[r²SCAN+rVV10] MgZnAsI (R-3m), temperature: 300: lattice thermal conductivity along the most conductive direction at room temperature (BTE, r2SCAN) = 2.66 W m⁻¹ K⁻¹, mean κ_lat at room temperature with no phonon–isotope scattering (r2SCAN phonon BTE) = 2.01 W m⁻¹ K⁻¹, 4-phonon to total scattering rate ratio for heat-carrying modes (phonon BTE, r2SCAN, 300 K) = 9.9 %, MFP below which phonons contribute 50% of κ_lat at room temperature (r²SCAN, BTE) = 14.3 nm, κ_L along a at room temperature (BTE, r2SCAN) = 2.66 W m⁻¹ K⁻¹, phonon thermal conductivity along b at room temperature from r²SCAN Boltzmann transport calculations = 2.66 W m⁻¹ K⁻¹
[r²SCAN] Ru2ZrGe (Fm-3m), temperature: 300: lattice thermal conductivity along the most conductive direction at room temperature (BTE, r2SCAN) = 18.56 W m⁻¹ K⁻¹, mean κ_lat at room temperature with no phonon–isotope scattering (r2SCAN phonon BTE) = 23.17 W m⁻¹ K⁻¹, 4-phonon to total scattering rate ratio for heat-carrying modes (phonon BTE, r2SCAN, 300 K) = 11.7 %, MFP below which phonons contribute 50% of κ_lat at room temperature (r²SCAN, BTE) = 24.1 nm, κ_L along a at room temperature (BTE, r2SCAN) = 18.56 W m⁻¹ K⁻¹, phonon thermal conductivity along b at room temperature from r²SCAN Boltzmann transport calculations = 18.56 W m⁻¹ K⁻¹
[r²SCAN] InI3 (P-3), temperature: 300: lattice thermal conductivity along the most conductive direction at room temperature (BTE, r2SCAN) = 0.45 W m⁻¹ K⁻¹, mean κ_lat at room temperature with no phonon–isotope scattering (r2SCAN phonon BTE) = 0.43 W m⁻¹ K⁻¹, 4-phonon to total scattering rate ratio for heat-carrying modes (phonon BTE, r2SCAN, 300 K) = 13.0 %, MFP below which phonons contribute 50% of κ_lat at room temperature (r²SCAN, BTE) = 24.5 nm, κ_L along a at room temperature (BTE, r2SCAN) = 0.45 W m⁻¹ K⁻¹, phonon thermal conductivity along b at room temperature from r²SCAN Boltzmann transport calculations = 0.45 W m⁻¹ K⁻¹
[r²SCAN] CaDyLuTa2WN6 (C2221), temperature: 300: lattice thermal conductivity along the most conductive direction at room temperature (BTE, r2SCAN) = 28.74 W m⁻¹ K⁻¹, mean κ_lat at room temperature with no phonon–isotope scattering (r2SCAN phonon BTE) = 26.88 W m⁻¹ K⁻¹, 4-phonon to total scattering rate ratio for heat-carrying modes (phonon BTE, r2SCAN, 300 K) = 4.5 %, MFP below which phonons contribute 50% of κ_lat at room temperature (r²SCAN, BTE) = 112.0 nm, κ_L along a at room temperature (BTE, r2SCAN) = 27.61 W m⁻¹ K⁻¹, phonon thermal conductivity along b at room temperature from r²SCAN Boltzmann transport calculations = 28.74 W m⁻¹ K⁻¹
[r²SCAN] AlSbO4 (Cmmm), temperature: 300, grain: 20: lattice thermal conductivity along the most conductive direction at room temperature (BTE, r2SCAN) = 58.38 W m⁻¹ K⁻¹, mean κ_lat at room temperature with no phonon–isotope scattering (r2SCAN phonon BTE) = 44.38 W m⁻¹ K⁻¹, 4-phonon to total scattering rate ratio for heat-carrying modes (phonon BTE, r2SCAN, 300 K) = 2.6 %, MFP below which phonons contribute 50% of κ_lat at room temperature (r²SCAN, BTE) = 72.6 nm, κ_L along a at room temperature (BTE, r2SCAN) = 27.70 W m⁻¹ K⁻¹, phonon thermal conductivity along b at room temperature from r²SCAN Boltzmann transport calculations = 45.63 W m⁻¹ K⁻¹
[r²SCAN+rVV10] GeTe2O8 (C2/m), temperature: 300: lattice thermal conductivity along the most conductive direction at room temperature (BTE, r2SCAN) = 22.06 W m⁻¹ K⁻¹, mean κ_lat at room temperature with no phonon–isotope scattering (r2SCAN phonon BTE) = 13.23 W m⁻¹ K⁻¹, 4-phonon to total scattering rate ratio for heat-carrying modes (phonon BTE, r2SCAN, 300 K) = 5.0 %, MFP below which phonons contribute 50% of κ_lat at room temperature (r²SCAN, BTE) = 54.9 nm, κ_L along a at room temperature (BTE, r2SCAN) = 14.56 W m⁻¹ K⁻¹, phonon thermal conductivity along b at room temperature from r²SCAN Boltzmann transport calculations = 22.06 W m⁻¹ K⁻¹
[r²SCAN] normal spinel Mg2SnO4 (Fd-3m), temperature: 300: lattice thermal conductivity along the most conductive direction at room temperature (BTE, r2SCAN) = 27.66 W m⁻¹ K⁻¹, mean κ_lat at room temperature with no phonon–isotope scattering (r2SCAN phonon BTE) = 28.99 W m⁻¹ K⁻¹, 4-phonon to total scattering rate ratio for heat-carrying modes (phonon BTE, r2SCAN, 300 K) = 2.9 %, MFP below which phonons contribute 50% of κ_lat at room temperature (r²SCAN, BTE) = 140.6 nm, κ_L along a at room temperature (BTE, r2SCAN) = 27.66 W m⁻¹ K⁻¹, phonon thermal conductivity along b at room temperature from r²SCAN Boltzmann transport calculations = 27.66 W m⁻¹ K⁻¹
[r²SCAN] Cs2CuVTe3S (P-1), temperature: 300: lattice thermal conductivity along the most conductive direction at room temperature (BTE, r2SCAN) = 0.51 W m⁻¹ K⁻¹, mean κ_lat at room temperature with no phonon–isotope scattering (r2SCAN phonon BTE) = 0.30 W m⁻¹ K⁻¹, 4-phonon to total scattering rate ratio for heat-carrying modes (phonon BTE, r2SCAN, 300 K) = 21.2 %, MFP below which phonons contribute 50% of κ_lat at room temperature (r²SCAN, BTE) = 6.1 nm, κ_L along a at room temperature (BTE, r2SCAN) = 0.51 W m⁻¹ K⁻¹, phonon thermal conductivity along b at room temperature from r²SCAN Boltzmann transport calculations = 0.27 W m⁻¹ K⁻¹
[r²SCAN] FeAl3N4 (P-43m), temperature: 300 (remark: without scattering by spins): lattice thermal conductivity along the most conductive direction at room temperature (BTE, r2SCAN) = 136.55 W m⁻¹ K⁻¹, mean κ_lat at room temperature with no phonon–isotope scattering (r2SCAN phonon BTE) = 138.96 W m⁻¹ K⁻¹, κ_L along a at room temperature (BTE, r2SCAN) = 136.55 W m⁻¹ K⁻¹, phonon thermal conductivity along b at room temperature from r²SCAN Boltzmann transport calculations = 136.55 W m⁻¹ K⁻¹, κ_L along c at room temperature (r2SCAN-BTE) = 136.55 W m⁻¹ K⁻¹
[r²SCAN] Bi6SeO12 (R-3): lattice thermal conductivity along the most conductive direction at room temperature (BTE, r2SCAN) = 2.31 W m⁻¹ K⁻¹
[r²SCAN] CdAl2SnSb4 (I-4), temperature: 300: lattice thermal conductivity along the most conductive direction at room temperature (BTE, r2SCAN) = 11.31 W m⁻¹ K⁻¹, mean κ_lat at room temperature with no phonon–isotope scattering (r2SCAN phonon BTE) = 11.07 W m⁻¹ K⁻¹, 4-phonon to total scattering rate ratio for heat-carrying modes (phonon BTE, r2SCAN, 300 K) = 13.5 %, MFP below which phonons contribute 50% of κ_lat at room temperature (r²SCAN, BTE) = 407.8 nm, κ_L along a at room temperature (BTE, r2SCAN) = 11.31 W m⁻¹ K⁻¹, phonon thermal conductivity along b at room temperature from r²SCAN Boltzmann transport calculations = 11.31 W m⁻¹ K⁻¹
[r²SCAN] Ga2Al4O9 (P-3c1): lattice thermal conductivity along the most conductive direction at room temperature (BTE, r2SCAN) = 17.52 W m⁻¹ K⁻¹
[r²SCAN+rVV10] Mg3VSe4 (Pm-3m), temperature: 300 (remark: without scattering by spins): lattice thermal conductivity along the most conductive direction at room temperature (BTE, r2SCAN) = 15.40 W m⁻¹ K⁻¹, mean κ_lat at room temperature with no phonon–isotope scattering (r2SCAN phonon BTE) = 15.89 W m⁻¹ K⁻¹, κ_L along a at room temperature (BTE, r2SCAN) = 15.40 W m⁻¹ K⁻¹, phonon thermal conductivity along b at room temperature from r²SCAN Boltzmann transport calculations = 15.40 W m⁻¹ K⁻¹, κ_L along c at room temperature (r2SCAN-BTE) = 15.40 W m⁻¹ K⁻¹
[r²SCAN] Cs4ZnSnBi2Te2 (C2/m): lattice thermal conductivity along the most conductive direction at room temperature (BTE, r2SCAN) = 0.65 W m⁻¹ K⁻¹
[r²SCAN+rVV10] WMoO2S2 (Pmc21), temperature: 300: lattice thermal conductivity along the most conductive direction at room temperature (BTE, r2SCAN) = 109.93 W m⁻¹ K⁻¹, mean κ_lat at room temperature with no phonon–isotope scattering (r2SCAN phonon BTE) = 67.01 W m⁻¹ K⁻¹, 4-phonon to total scattering rate ratio for heat-carrying modes (phonon BTE, r2SCAN, 300 K) = 1.0 %, MFP below which phonons contribute 50% of κ_lat at room temperature (r²SCAN, BTE) = 198.2 nm, κ_L along a at room temperature (BTE, r2SCAN) = 109.93 W m⁻¹ K⁻¹, phonon thermal conductivity along b at room temperature from r²SCAN Boltzmann transport calculations = 73.87 W m⁻¹ K⁻¹
[r²SCAN] Sr2AgCu2V3O12 (I41/a), temperature: 300 (remark: without scattering by spins): lattice thermal conductivity along the most conductive direction at room temperature (BTE, r2SCAN) = 1.24 W m⁻¹ K⁻¹, mean κ_lat at room temperature with no phonon–isotope scattering (r2SCAN phonon BTE) = 1.16 W m⁻¹ K⁻¹, κ_L along a at room temperature (BTE, r2SCAN) = 1.24 W m⁻¹ K⁻¹, phonon thermal conductivity along b at room temperature from r²SCAN Boltzmann transport calculations = 1.24 W m⁻¹ K⁻¹, κ_L along c at room temperature (r2SCAN-BTE) = 1.00 W m⁻¹ K⁻¹